Computed values

near-interface H interstitial at SiO2 on GaN(1-100), d = 0.1 Å from interface 1 into a-SiO2, bonding: 1 N (q = +1), 1 N (q = -1) | HISS (remark: one site in one model; the H stays a proton, with its electrons on the stack's own atoms; its depth differs with its charge; the same calculation in HSE06 missed its lab check) | transition level above valence band of GaN (+1/0) 3.32 eV
N vacancy close to the GaN(0001)/HfO2 interface, GaN side of interface 1, the Ga-face (0001) of GaN facing HfO2, 4.1 Å in, 4 Ga neighbours | HSE06 (remark: one site in one model; this method missed its lab check) | transition level above valence band of GaN (+3/+1) 0.56 eV | transition level below conduction band of GaN (+3/+1) 2.65 eV | transition level above valence band of amorphous HfO2 (+3/+1) 1.65 eV | transition level below conduction band of amorphous HfO2 (+3/+1) 3.90 eV | transition level above valence band of GaN (+1/-1) 3.03 eV | transition level below conduction band of GaN (+1/-1) 0.18 eV
(V_O + 2H) defect near the interface of Al2O3 with the GaN(0001) substrate, a-Al2O3/GaN(0001) Ga-face, interface 1, 1.1 Å into the a-Al2O3 | TASK (remark: one site in one model; one charge is only metastable; the passivant doesn't stay bonded at the defect; the same calculation in HSE06 missed its lab check) | transition level above valence band of GaN (+3/+2) -0.96 eV
Fe on Ga's site with added H near the interface of Si3N4 on the polar faces of GaN, interface 1 (Si3N4 on Ga-polar GaN(0001)), 3.2 Å into the GaN | r2SCAN (remark: one site in one model; its depth differs with its charge; not checked against measurements) | transition level above valence band of GaN (+1/0) 0.91 eV
H interstitial near the interface of fully strained Al0.5Ga0.5N on GaN(0001), 5.1 Å into GaN from interface 2, N face (000-1) of GaN against Al0.5Ga0.5N, bonded to 1 N at charge +1 and to 3 Ga at charge -1 | r2SCAN (remark: one site in one model; its depth differs with its charge; the same calculation in HSE06 missed its lab check) | transition level above valence band of GaN (+1/-1) 2.30 eV